- tetragonal xenon difluoride (space group I4/mmm): the Bethe-Salpeter equation for an X-ray absorption spectrum (on r2SCAN's bands) X-ray absorption cross section at the first maximum of the fluorine K edge from the Bethe–Salpeter equation 2.64 Mb